Simulation summary

Task: estimate the vdW-DF-cx result for the (10-10) surface of MgZnSe2 (space group P63mc) (10.6 Å film) (remark: doubtful: it includes the strain energy of another functional's geometry).
Answer: γ_surf 0.67 J m⁻²

Q: What does HSEsol give for a neutral Mg monovacancy in normal spinel Mg₂TiO₄ (space group No. 227) (supercell of 28 atoms)?
A: The theoretical width of the largest electronic gap close to EF is 4.287 eV, the theoretical electronic gap between occupied and empty levels is 0.404 eV, the net μ_spin per cell is 2 μ_B and the maximum spin magnetic moment on a single atom is 0.400 μ_B.

Task: estimate the MACE-MPA-0 (machine-learned potential) result for TaNbC2 (space group P-6m2).
Answer: volume 11.3 Å³ per atom

Task: estimate the PET-OMat-S (machine-learned potential) result for Mo₂Pt₃Pd (space group No. 25).
Answer: volume 15.3 Å³ per atom

Q: What does PBEsol give for an In₃Al₂As₄Sb(0 1 0) slab (space group No. 8) (4.3-Å-thick slab)?
A: The IP is 5.24 eV.

Q: What does PBEsol give for a NaCl-type LuS(0 0 1) slab (15.9-Å-thick slab)?
A: The average nearest-neighbour interatomic distance is 2.593 Å, the film thickness (nucleus to nucleus) is 13.61 Å and the minimum nearest-neighbour distance is 2.500 Å.

Q: What does r²SCAN+D3(BJ) give for In₆Ga₂Te₃Se₅ (space group No. 6)?
A: The unit-cell edge length a is 7.053 Å, the b lattice parameter is 4.060 Å, the c is 17.17 Å, the ρ_calc is 5.424 g/cm3, the average nearest-neighbour interatomic distance is 2.633 Å and the conventional unit-cell parameter β is 90.05 °.

Q: What does LDA give for KWO₃ (space group No. 221)?
A: The volume is 11.8 Å³ per atom.

Q: What does rSCAN give for a cubic Mg₂Ge(1 1 1) slab (14.8-Å-thick slab)?
A: The IP is 3.41 eV.

Q: What does PBE+D3 give for the (010) surface of GaAlN2 (space group Cm) (4.7 Å film)?
A: The theoretical direct band gap is 1.699 eV.

Task: estimate the PET-OMAD-S (machine-learned potential) result for a neutral Sn monovacancy in MgSnN₂ (space group No. 187) (32-atom host supercell, chemical potentials taken from the elemental phases).
Answer: defect formation enthalpy ΔHf 6.81 eV

Task: estimate the LDA result for AlGa3Sb4 (space group P3m1) (remark: doubtful: it includes the strain energy of another functional's geometry).
Answer: formation energy referenced to the P63mc phases of AlSb and GaSb 2.087 meV per atom

Q: What does PBE give for an AlN(11-20) slab (6.3-Å-thick slab)?
A: The IP is 5.83 eV.
In experiments on AlN (P63mc), the ionisation energy is 9.5 eV (air-exposed epitaxial film, unchanged after sputter and anneal, synchrotron ARUPS).

Q: What does revPBE give for a neutral Y vacancy in YMgBiSb (space group P4/nmm) (32-atom cell, from the pure elements) (remark: doubtful: it includes the strain energy of another functional's geometry)?
A: The defect formation enthalpy ΔHf is 1.10 eV.

Q: What does HSE06@PBE give for a neutral As-on-In antisite defect in AlIn₃SbAs₃ (space group No. 160) (supercell of 32 atoms)?
A: The theoretical width of the largest electronic gap close to EF is 0.851 eV and the theoretical electronic gap between occupied and empty levels is 0.851 eV.

Task: estimate the PBEsol result for a neutral Te monovacancy (site 4 of 6) in a sheet of BiSb₃Te₆ (20-atom host supercell, chemical potentials taken from the elemental phases).
Answer: defect formation enthalpy ΔHf 1.77 eV

Task: estimate the PBEsol result for a neutral K monovacancy (next to 2 Br and 4 Cl) in ordered KBr₀.₅Cl₀.₅ (space group No. 123) (supercell of 32 atoms) (remark: doubtful: the moment doesn't fit the electron count, so bands are partly filled on this k-mesh).
Answer: net μ_spin per cell 0.621 μ_B and maximum spin magnetic moment on a single atom 0.102 μ_B

Task: estimate the optB86b-vdW result for TaVP₂ (space group No. 44) (remark: doubtful: it includes the strain energy of another functional's geometry).
Answer: E_f -0.88 eV/atom

Q: What does PET-MAD-S 1.6 (machine-learned potential) give for Hf₃Rh₃SiGe₂ (space group No. 174)?
A: The volume is 16.1 Å³ per atom.

Q: What does r2SCAN give for AlGa3P4 (space group P-43m)?
A: The formation energy referenced to the F-43m phases of GaP and AlP is 2.671 meV per atom.

Q: What does r2SCAN give for an ordered W₀.₅Mo₀.₅Si₂(1 0 0) slab (space group No. 12) (15.6-Å-thick slab)?
A: The γ_surf is 2.57 J m⁻².

Task: estimate the PET-MAD-S 1.6 (machine-learned potential) result for a neutral In monovacancy in Li₃In (space group No. 139) (Li-rich case, periodic cell with 32 atoms).
Answer: defect formation enthalpy ΔHf 0.25 eV

Task: estimate the MS2 result for S on the P site in a sheet of BP (1 out of 16) (remark: doubtful).
Answer: net μ_spin per cell 1 μ_B

Task: estimate the PBE result for CdMn2S4 (space group Fd-3m) (remark: not the ground state).
Answer: total magnetic moment per atom 1.14 μ_B/atom